Calculations on interstitial H in amorphous InGaZnO4 of low density (4.75 g/cm³) (charge -1, with H bonded to Ga at 1.54 Å, and 2.89 Å from the nearest O) with r2SCAN (remark: a learned potential made the glass; this method's wavenumbers just missed their lab check) yield a highest harmonic vibrational frequency of H of 1964 cm^-1 and a Bader charge of H of -0.37 e.